Calculated properties

NaFeO6I [P312], (11-20) surface, 7.5 Å film
functional: PET-OMat-S (machine-learned potential)
surface energy γ: 0.70 J/m^2

PdNi5Se8 [I-4m2, tetragonal], neutral Pd-on-Se antisite (Pd_Se) (next to 4 Ni), 28-atom cell
functional: hybrid DFT (HSE06)
density of electronic states g(E) within roughly 0.4 eV on either side of the Fermi level: 0.332 states/eV per atom

Cr2NbMoN4 [P3m1, trigonal], neutral interstitial N (N_i), 32-atom cell, from the pure elements
functional: DFT (r2SCAN)
remark: doubtful: the cells may be in different spin or electronic states, so their differences needn't come from the stated change
formation enthalpy: 1.38 eV

Pd5Au2Zn2 [C2/m, monoclinic], neutral Pd vacancy (V_Pd) (next to 2 Au, 6 Pd and 4 Zn), 36-atom cell, from the pure elements
functional: hybrid DFT (HSE06)
remark: doubtful: it includes the strain energy of another functional's geometry
formation enthalpy: 1.05 eV

LiSr4B3N6 [Im-3m], neutral Sr vacancy, 28-atom cell, from the pure elements
functional: DFT (PBEsol)
formation enthalpy: 6.61 eV

Hg3SSe2(100) slab [Cmc21, orthorhombic], 6.4 Å film
functional: DFT (PBEsol)
ionization potential (IP): 5.62 eV

Mn2Zn5Ga [Pbam, orthorhombic], Hg at the Ga position (Hg_Ga), 1 in 4
functional: BEEF-vdW
density of electronic states g(E) within roughly 0.4 eV on either side of the Fermi level: 0.491 states/eV per atom
spin polarization around the Fermi energy: -18.49 %
net μ_spin per cell: 20.35 μ_B
highest spin moment of any atom: 2.816 μ_B

In3Ga3AlAs7 [P1, triclinic], neutral As-on-In antisite (As_In) (site 2 of 3), 28-atom cell
functional: HISS
theoretical widest gap in the density of states around E_F: 0.543 eV
theoretical energy separation between the highest filled and lowest empty states: 0.543 eV

H2MnOCl2(100) slab [Pnma, orthorhombic], 8.9 Å film
functional: hybrid DFT (HSE06)
ionization potential (IP): 6.92 eV

Pt5Se8Te2 [P-3m1, trigonal], neutral Pt vacancy (V_Pt) (site 2 of 3), 45-atom cell
functional: HISS
density of electronic states g(E) within roughly 0.4 eV on either side of the Fermi level: 0.158 states/eV per atom

strontium orthostannate [P42/ncm, tetragonal], Ta at the Sn position (Ta_Sn), 1 in 4
functional: DFT (r2SCAN)
remark: doubtful: the cell isn't fully relaxed
substitution energy E_sub: -2.53 eV

HgZn3Te4 [Pmm2, orthorhombic], As at the Te position (As_Te) (next to 2 Hg and 2 Zn), 1 in 16
functional: OFR2
theoretical widest gap in the density of states around E_F: 0.725 eV
theoretical energy separation between the highest filled and lowest empty states: 0.000 eV

FeIr2Ni8(110) slab [C2/m, monoclinic], 6.8 Å film
functional: HISS
remark: doubtful: it includes the strain energy of another functional's geometry
surface energy γ: 1.75 J/m^2

YBiSe(100) slab [P4/nmm, tetragonal], 6.3 Å film
functional: hybrid DFT (HSE06)
remark: doubtful: it includes the strain energy of another functional's geometry
surface energy γ: 0.73 J/m^2

Hf3Ti3Ni4Zn2 [I4/mmm]
functional: DFT (r2SCAN)
atomic volume: 15.2 Å³ per atom

Ga3NP2(100) slab [I-4m2, tetragonal], 5.5 Å film
functional: DFT (PBEsol)
theoretical energy gap: 0.15 eV

Ag4TeO5 [I4/m], (001) surface, 3.9 Å film
functional: DFT (PBEsol)
ionization potential (IP): 5.98 eV

lanthanum dititanate, (110)-oriented film, about 12 Å thick (on the ordered crystal's own axes)
functional: hybrid DFT (HSE06)
theoretical energy gap: 5.49 eV

Pt4AgCu5, (101)-oriented film, about 8 Å thick ({501} on the underlying tetragonal axes), with Ru for the outermost Cu
functional: DFT (PBEsol)
workfunction: 5.02 eV

HfZr2Ti3Sn3 [Amm2, orthorhombic]
functional: MS-B86bl
formation energy from the elements: -0.49 eV/atom

HfZr4TiN6 [P3m1, trigonal], Se at the N position (Se_N) (site 1 of 6), 1 in 18
functional: DFT (PBEsol)
density of electronic states g(E) within roughly 0.4 eV on either side of the Fermi level: 0.345 states/eV per atom

K3CrH6(110) slab [Fm-3m, cubic], 5.9 Å film
functional: DFT (r2SCAN)
ionization potential (IP): 3.65 eV

Pt5SnSb [P4/mmm, tetragonal]
functional: HISS
density of electronic states g(E) within roughly 0.4 eV on either side of the Fermi level: 0.281 states/eV per atom

α-titanium(III) oxide
functional: DFT (r2SCAN)
lattice parameter a: 5.093 angstrom
cell parameter along the c axis: 13.78 angstrom
measured: a = 5.16, c = 13.57 Å